## borophosphosilicate glass with three B and two P to 14 Si (modelled as Si28B6P4O75), reaction Si-O + HBr → Si-Br + H-O of one molecule with one Si-O bond, at one 1.62 Å bond picked for a low transition state, with the attacked Si bonded to 4 O, and the leaving O to 1 B and 1 Si at an angle of 123° to the bond
PBE0-D3(BJ) on r2SCAN+rVV10 geometries results
remark: not checked against measurements; the glass is a bond-switching model
reactant complex energy with respect to the isolated molecule and the empty glass: -0.32 eV